compound	system	theory	remark	principal ⁶⁹Ga hyperfine value (smallest in size) [MHz]	principal ⁶⁹Ga hyperfine value (middle in size) [MHz]	principal ⁶⁹Ga hyperfine value (largest in size) [MHz]
alpha-GaN	Zn_Ga-Al_Ga, charge 0, spin 1/2, about C1 symmetry, nucleus: Ga with 4 N at 1.93 to 1.96 Å, 1.95 Å from the atom with the most spin, the 2nd highest in isotropic coupling's size of 3 such	HSE06	the isotropic part lacks core polarization	-86.8	-91.2	-91.4